Computed values

At the r²SCAN (on a learned potential's structure, mesh ang: 32, spin orbit: True) level, the second configuration of the Ir Σ27(115) GB with substitutional H at the compressed site shows a segregation energy per defect of -0.62 eV and a boundary energy of 1.27 J/m².